First-principles data

Within DFT-PBE, Mg₂Cd₆S₃Se₅ (Cm) (ε_biax = -2% in the (001) plane) is found to have an effective mass of electrons of 0.12 m₀.
KNaMnF4 (I4mm) was studied in DFT-r2SCAN (remark: doubtful: it includes the strain energy of another functional's geometry), where its enthalpy of formation equals -2.9 eV/atom.
PtNi₃ (C2/m) (FM state) was studied in DFT-PBE, where its a equals 16.79 angstrom, its lattice constant b equals 2.646 angstrom, its lattice constant c equals 4.430 angstrom, its calculated density equals 12.56 g cm⁻³, its average distance from each atom to its closest neighbor equals 2.551 angstrom and its β angle of the conventional unit cell equals 94.08 deg.
MnFePtNi (Pmmm) (+2.4% uniaxial strain along [100]) was studied in DFT-PBE, where its maximum first-shell bond length around manganese equals 2.654 angstrom and its mean ε_trans equals -1.037 %.
Ru5GeSi4 (R-3m) was studied in DFT-r2SCAN, where its average volume per atom equals 13 Å³ per atom.
zinc-blende SiGe (F4̄3m) was studied in LAK, where its average volume per atom equals 22 Å³ per atom.
Within DFT-r2SCAN, SrCoF₄ (I4/mcm) is found to have a largest local magnetic moment (spin contribution) of 2.760 Bohr magnetons.
InAlSb2 (R3m) was studied in DFT-PBE, where its energy relative to the ordered P4̄m2 structure equals 7.852 meV per atom.
SnGe3Si2N8 (Pm) (+1.5% biaxial strain in the (001) plane) was studied in PET-OMat-S (machine-learned potential), where its strain energy Es equals 4.475 meV per atom and its ⟨σ∥⟩ (tension positive) equals 3.720 GPa.
TaVCo₆ (P6̄m2) was studied in WC+SOC, where its calculated band gap equals 0.0 eV.
KLiNb₂O₆ (R32) was studied in HSE06@PBE, where its calculated Eg^dir equals 3.826 eV.
Within DFT-PBE, α-titanium (P6₃/mmc) (strained +1.8% in shear between [0001] and [11̄00]) is found to have a density of states N(E) averaged over approximately EF ± 0.2 eV of 1.058 states/eV per atom and an average band velocity magnitude at EF of 2.729 10⁵ m/s.
Within DFT-PBEsol, In₂ScAlO₆ (P6̄m2) is found to have a K0 of 179 GPa.
CSi₅ (P3m1) was studied in PET-MAD-S 1.6 (machine-learned potential), where its average volume per atom equals 17 Å³ per atom.
Cu2BiSbS4 (P21/m) was studied in PBE0, where its calculated Eg^dir equals 2.222 eV.
D022 niobium trialuminide (I4/mmm) (ε_biax = +2.25% in the (001) plane) was studied in MACE-MPA-0 (machine-learned potential), where its strain energy Es equals 17.74 meV per atom and its ⟨σ∥⟩ (tension positive) equals 7.784 GPa.